According to PBEsol+SOC, MoFe2Al (110) (Fm-3m) (10.2 Å thick) (remark: not the ground state) has a work function of 4.80 eV.
According to DFT (r2SCAN), Zr4NiGa (P4/mcc) has a density of states within about 0.4 eV of the Fermi level of 1.170 states/eV per atom, an elastic constant C11 of 164.5 GPa, an elastic constant C12 of 109.5 GPa, an elastic constant C13 of 87.43 GPa, an elastic constant C33 of 151.6 GPa and an elastic constant C44 of 23.60 GPa.
According to DFT (PBEsol), a neutral Bi vacancy (V_Bi) (site 1 of 3) in ScBi3S6 (P2_1/m) (40-atom simulation cell, with respect to the elemental phases) has a defect formation energy of 2.38 eV.
At the hybrid DFT (HSE06) level, BaAl2Ge2 (100) (I4/mmm) (8.5 Å thick) shows a work function of 3.83 eV.
At the BEEF-vdW level, La6Rh10Pt2Ga3As9 (C2) (middle one of the dopant pairs) (remark: doubtful: it includes the strain energy of another functional's geometry) shows an interaction energy of the pair (negative for attraction) of -0.161 eV.
According to DFT (PBEsol), aluminum (Al) (I4/mmm) (remark: doubtful: the k-mesh, or the interpolation on it, may be too coarse) has a lattice constant a of 2.812 Å, a lattice constant c of 4.106 Å, a mean distance to the nearest neighbour of 2.812 Å and a shortest distance between two atoms of 2.812 Å.
At the hybrid DFT (HSE06) level, a neutral Ag-on-Mg antisite (Ag_Mg) (next to 7 Ag, 6 Mg and 1 Sn) in Mg4Ag3Sn (R-3m) (32-site supercell) shows a density of states within about 0.4 eV of the Fermi level of 0.238 states/eV per atom.
According to DFT-LDA, AgAl3 (001) (P4/nmm) (15.8 Å thick) (remark: doubtful: it includes the strain energy of another functional's geometry) has a surface energy of 1.19 J/m².